First-principles data

RPBE predicts that Zn3Pb [Pm-3m] (remark: doubtful: the cell and its end members may not have kept one structure) has a ΔE_mix vs. Fm3̄m Pb and Fm3̄m Zn of 243.9 meV per atom.